Computed values

Calculations on a CuInP2S6-type monolayer of CuSbP2S6 (relaxed from a polar start, dipole pointing up) with HSE06 on r2SCAN+rVV10 geometries (remark: not checked against measurements; another form is lower than the polar one) yield a P_2D (out of plane, positive upward) of 2.05 pC/m and an electric potential of the vacuum above relative to the vacuum below of 0.232 V.
With HSE06 on r2SCAN+rVV10 geometries, we obtain for an α-In2Se3-type monolayer of Ga2SSe2 (S-Ga-Se-Ga-Se from the bottom) (relaxed from a polar start, fourfold metal below and sixfold above) (remark: not checked against measurements) a P_2D (out of plane, positive upward) of -10.75 pC/m and an electric potential of the vacuum above relative to the vacuum below of -1.214 V.